Simulation summary

* Sr2ScMg3Sn4 [P-4m2]: r²SCAN Bader volume averaged over Sr sites 22.7 Å3, Bader volume averaged over Sc sites 15.0 Å3, Bader volume averaged over Mg sites 8.2 Å3, Bader volume averaged over Sn sites 50.0 Å3
* Fe₃Zn₂ [P-1]: r²SCAN Bader volume averaged over Fe sites 12.2 Å3, Bader volume averaged over Zn sites 12.9 Å3